TaCsN2(101) slab (space group I-42d) by DFT-r2SCAN (remark: may be polar) -> surface energy per unit area 1.36 J/m2
Ba4Sb2Te(321) slab (space group I-42d) by DFT-r2SCAN -> surface energy per unit area 0.52 J/m2
VAl23Te14S22(010) slab (space group P1) by RPBE (remark: relaxed again to a volume 10% larger than its try's) -> N adsorption energy (RPBE) 0.20 eV
Al2Cu3Y (space group Cmmm) by DFT-r2SCAN -> volume per atom 15.7 Å³ per atom
Al3Cu2(01-12) slab (space group P-3m1) by DFT-r2SCAN -> surface energy per unit area 1.09 J/m2
Bi14PdBr16 (space group P-1), (110) surface by r²SCAN+rVV10 -> surface energy per unit area 0.22 J/m2
IrGe2 (space group Cmce) by DFT-r2SCAN -> magnetization M 0.00 μB per atom
Al2In3Cu3As2Se6 (space group I-43m) by r²SCAN+rVV10 -> volume per atom 23.7 Å³ per atom